* NaAc2FeSe6 (Fm-3m): PBEsol enthalpy of formation -1.02 eV atom⁻¹
* Zr₂Ti₂Se₇Te (Pm): PET-OMat-S (machine-learned potential) (remark: doubtful: it includes the strain energy of another functional's geometry) enthalpy of formation -1.16 eV atom⁻¹
* Ni₂SmSb₂ (I4/mmm): PBEsol (remark: not the ground state) enthalpy of formation -0.60 eV atom⁻¹
* HfYN₂ (R3̄m): RPA@r2SCAN (remark: doubtful: it includes the strain energy of another functional's geometry) enthalpy of formation -1.89 eV atom⁻¹
* C₁₂H₄I₄O₂S₄ (P1̄): vdW-DF2 enthalpy of formation -0.08 eV atom⁻¹
* Ni₂Hf₃Si₃Ge (Cm): r2SCAN enthalpy of formation -0.74 eV atom⁻¹
* BiAsTe₃ (R3m): PET-OMAD-S (machine-learned potential) (remark: doubtful: it includes the strain energy of another functional's geometry) enthalpy of formation -0.10 eV atom⁻¹
* Zr₄Hf₄CN (C2/m): r2SCAN enthalpy of formation -0.63 eV atom⁻¹
* Zn₂Au₄MnTi (P4/mmm): r2SCAN enthalpy of formation -0.32 eV atom⁻¹
* GaRhMo₃V₃ (R3): PBEsol enthalpy of formation -0.20 eV atom⁻¹
* Zr2I4BrCl (Pm): r2SCAN+D3(BJ) enthalpy of formation -1.57 eV atom⁻¹
* InHg₂AgSe₂S₂ (Cm): r2SCAN enthalpy of formation -0.38 eV atom⁻¹
* SrGaTaSe5 (C2/c): r2SCAN enthalpy of formation -1.09 eV atom⁻¹
* SnIn₂Rh₂ (P3̄m1): HSE06 enthalpy of formation -0.60 eV atom⁻¹
* Zn₃HgSeTe₃ (Amm2): PET-OMat-S (machine-learned potential) enthalpy of formation -0.40 eV atom⁻¹
* HfLiRbF₆ (P312): r2SCAN enthalpy of formation -3.74 eV atom⁻¹